compound; system; functional; remark; infrared intensity (per cell, field normal to the surface) [km/mol]
pristine Si(001)(2×1); band of the Si-H stretch of SiH3 bonded to Sn (one mode per cell) at the reacting site after the step SiH4(g) → SiH3* + H* (at the two atoms of one dimer (bare Si and bare Sn)), 2.4 nm² cell; PBEsol; "not checked against measurements; the product may have lower forms"; 17